As3Ga4InSb2 in R3m; r²SCAN; wavenumber of the lowest-lying optical phonon at the Brillouin zone centre (negative if imaginary): 30.88 cm⁻¹; κ_l,avg (300 K): 11.60 W/(m K); κ_lat ⊥ c at 300 K: 13.94 W/(m K); lattice thermal conductivity (κ_xx + κ_yy + κ_zz)/3 at 300 K with one isotope per element: 11.76 W/(m K)